Computed values

When the (100) surface of TiMoVO6 (P42nm) (9.4 Å film) is calculated with HISS (remark: doubtful: this k-mesh is coarse for a metal), the electron affinity is 5.41 eV.
When InGaB2As4(010) surface (P1) (3.7 Å film) is calculated with HSE06, the calculated smallest direct gap is 2.167 eV.
We ran r2SCAN on the (10-11) surface of Mg2Hf2Pt3 (R-3m) (7.8 Å film) and found that its mean distance to the nearest neighbour is 2.612 Å, its distance between the film's outermost nuclei is 6.694 Å and its shortest distance between two atoms is 2.561 Å.
When CaNiAl(010) surface (Pbcm) (7.5 Å film) is calculated with PBEsol, the work function is 3.10 eV.
When vanadium-site Fe in Ba2VS4 (I4/mmm) (1 in 5) is calculated with PBEsol (remark: doubtful), the substitution energy is 2.10 eV.
We ran WC on Co-site Mg in L21 NbCo2Al (25% Mg) and found that its density of states within about 0.4 eV of the Fermi level is 0.709 states/eV per atom, its spin polarisation near the Fermi level is -15.55 %, its net spin moment of the cell is 2.035 μB and its largest spin moment on one atom is 1.101 μB.
We ran HSE06 on Co2As2O7 (P1) (remark: not the ground state) and found that its calculated widest gap near the Fermi level is 3.171 eV, its calculated gap between filled and empty levels is 3.171 eV and its largest spin moment on one atom is 2.738 μB.
When Y2SnC(10-10) surface (P6_3/mmc) (6.2 Å film) is calculated with r2SCAN, the work function is 3.46 eV.
When a neutral vacancy on the W sublattice in WRh2Co (Ama2) (32-atom cell) is calculated with PBEsol, the mean outward shift of the defect site's first shell of neighbours is 0.001 Å and the largest shift of a host atom is 0.045 Å.
When V5Sn (Cmmm) is calculated with PET-OMAD-S (machine-learned potential), the bulk modulus is 165 GPa.
When CuSbTe(100) surface (Pnma) (12.8 Å film) is calculated with LDA, the ionization potential is 4.32 eV.
When Mg substituting for In (site 4 of 5) in In5GaP2Sb4 (Pmm2) (1 in 10) is calculated with PBEsol (remark: doubtful: it includes the strain energy of another functional's geometry), the substitution energy is 0.06 eV.